Calculated properties

According to DFT-LDA, a bilayer of GaSe-type Ga2SSe (S-Ga-Ga-Se from the bottom) on GaSe in AbbA AccA stacking (sites lettered from the bottom, anions in capitals, strained to a common lattice) (remark: not checked against measurements) has an E_rel vs. AbbA BaaB stacking of 55.34 meV per unit cell, a van der Waals gap (distance between facing atomic planes) of 3.772 Å and a dipole potential step (upper vacuum relative to lower vacuum) of 238.5 mV.
At the r²SCAN+rVV10 level, an antiparallel bilayer of GaSe-type AlTe midway between AbbA BaaB and AbbA CbbC stacking (stacking sequence read from the bottom up, capital letters denote anions) (remark: not checked against measurements) shows an E_rel vs. AbbA BaaB stacking of 16.86 meV per unit cell and a van der Waals gap (distance between facing atomic planes) of 3.753 Å.